Task: estimate the LAK on r2SCAN geometries result for an In atom (bonded to 5 O; 3.91 Å from the defect) at interstitial H (charge -1; as H on metal; nearest metals Zn at 1.7 Å, Zn at 1.7 Å, In at 2.7 Å, In at 3.0 Å and Zn at 3.0 Å) in amorphous InZnO_x (In/Zn = 1/5) (remark: such values missed their lab check, which had only other elements; a learned potential made the glass; usually not the lowest form at this charge).
Answer: C_Q(¹¹⁵In) 100 MHz